First-principles data

- a single O adatom on bare θ-TaN(0001), ending in Ta: r2SCAN+rVV10 (remark: not checked against measurements; the program warned about an electronic state; the slab's magnetism may be an artefact) adsorption energy from the free atom (negative if bound) -8.570 eV
- isolated Mo adatom on Ta(110) with 25% W in the top layer: RPBE (remark: the same calculation in r2SCAN+rVV10 missed its lab check on metal adatoms; the added element's arrangement is assumed) adsorption energy from the free atom (negative if bound) -5.019 eV
- Cu monomer on a pseudomorphic Co monolayer supported on Cu(111): RPBE (remark: the same calculation in r2SCAN+rVV10 missed its lab check on metal adatoms; the added element's arrangement is assumed) adsorption energy from the free atom (negative if bound) -2.779 eV
- a single B adatom on Ru(0001): r2SCAN+rVV10 (remark: not checked against measurements) adsorption energy from the free atom (negative if bound) -6.557 eV